DFT results

Crystal & Symmetry & Case & Theory & Remark & Result \\
\hline
distorted perovskite strontium hafnium sulfide & - & - & r2SCAN & without LO-TO splitting & highest-frequency Γ mode without LO–TO splitting 365 cm-1 \\
In2O5P & P-1, triclinic & - & HSE06 & - & electronic contribution to the dielectric constant 3.80; optical refractive index 1.95; double refraction 0.210; sub-bandgap reflectance 0.104; electronic polarizability αe 11.6 Å³ per formula unit \\
Ag2SrGeSeS3 & P1, triclinic & - & r2SCAN & signs depend on the cell's orientation & second-harmonic generation coefficient d11 10.8 pm/V; second-harmonic generation coefficient d23 -8.55 pm/V; second-harmonic generation coefficient d22 6.74 pm/V; second-harmonic generation coefficient d12 -4.35 pm/V; second-harmonic generation coefficient d13 -3.52 pm/V; second-harmonic generation coefficient d31 2.09 pm/V \\
LaAl3B4O12 & R32, rhombohedral & electrons & r2SCAN with spin–orbit coupling & The electrons are so heavy that they may hop rather than move in bands, which the calculation assumes & Seebeck coefficient S at T = 300 K and doping concentration 1e+18 cm⁻³ -722 μV K⁻¹; Seebeck coefficient S at T = 300 K and doping concentration 1e+19 cm⁻³ -523 μV K⁻¹; Seebeck coefficient S at T = 300 K and doping concentration 1e+20 cm⁻³ -326 μV K⁻¹; Seebeck coefficient S at T = 300 K and doping concentration 1e+21 cm⁻³ -135 μV K⁻¹ \\
FeGa3 & P42/mnm & - & r2SCAN with spin–orbit coupling & The undoped crystal's own electrons and holes change the coefficient by 10 μV/K or more up to 10¹⁹ per cm³ at 600 K and up to 10²⁰ at 900 K, and the second set's often at heavier doping and lower temperature too. Those values, of which some even have their sign reversed, hang on the gap, and on giving electrons and holes the same relaxation time. HSE06 gives these bands a gap of 0.94 eV & undoped a-axis Seebeck coefficient at 300 K -265 μV K⁻¹; undoped a-axis Seebeck coefficient at 600 K -35 μV K⁻¹; undoped a-axis Seebeck coefficient at 900 K -46 μV K⁻¹; undoped thermopower at 300 K with ∇T along c 75 μV K⁻¹; undoped thermopower at 600 K with ∇T along c 36 μV K⁻¹; undoped thermopower at 900 K with ∇T along c -52 μV K⁻¹ \\
Rb2ThF6 & P-62m & - & r2SCAN & signs depend on the cell's orientation & second-harmonic generation coefficient d11 -0.46 pm/V \\
olivine-type LuNaSiO4 & - & - & r2SCAN & - & single-axis rms displacement u_rms (Na, 298 K) 0.103 angstrom; single-axis rms displacement u_rms (Lu, 298 K) 0.064 angstrom; single-axis rms displacement u_rms (Si, 298 K) 0.065 angstrom; single-axis rms displacement u_rms (O, 298 K) 0.082 angstrom \\
CdGe2O5 & P-1, triclinic & - & r2SCAN & - & mean vibrational wavenumber of the Cd sublattice 123 cm-1; mean vibrational wavenumber of the Ge sublattice 291 cm-1; mean vibrational wavenumber of the O sublattice 480 cm-1 \\